Computed values

Sc2HfSi [P63/mmc] / DFT-r2SCAN / formation energy -0.24 eV per atom
Zn2Sn2As3P [Fmm2] / r2SCAN+rVV10 / formation energy -0.25 eV per atom
SnMo3SiN5 [P-3] / r2SCAN+rVV10 / formation energy -0.73 eV per atom
ZrTcO4 [I41md] / DFT-r2SCAN / formation energy -2.64 eV per atom
MnCrF7 [C2] / r2SCAN+U+rVV10 / formation energy -2.71 eV per atom
Y2ZrGeTe6 [Fdd2] / r2SCAN+rVV10 / formation energy -1.12 eV per atom
In3WO6 [P-1] / r2SCAN+rVV10 / formation energy -1.88 eV per atom
Zr3TaRu4B8 [Pm] / DFT-r2SCAN / formation energy -0.72 eV per atom
Sr3LaScN4 [Cm] / DFT-r2SCAN / formation energy -1.03 eV per atom
Ba3MgTe4 [P21/m] / r2SCAN+rVV10 / formation energy -1.83 eV per atom
Pd2HfTaSe6 [Cm] / r2SCAN+rVV10 / formation energy -0.86 eV per atom
MgCrSi [P4/nmm] / DFT-r2SCAN / formation energy -0.14 eV per atom